First-principles data

Calculations on an O atom (bonded to 1 In, 1 Ga and 1 Zn; 3.15 Å from the defect) at an O vacancy (charge +2; the missing O was bonded to 2 Ga and 1 Zn; nearest metals Ga at 2.3 Å, Zn at 2.4 Å, Ga at 2.4 Å, Ga at 3.1 Å and In at 3.5 Å) in amorphous-phase InGaZnO<sub>4</sub> with LAK on r2SCAN geometries (remark: such values missed their lab check; a learned potential made the glass) yield a C_Q (e²qQ/h) of ¹⁷O of 4.03 MHz.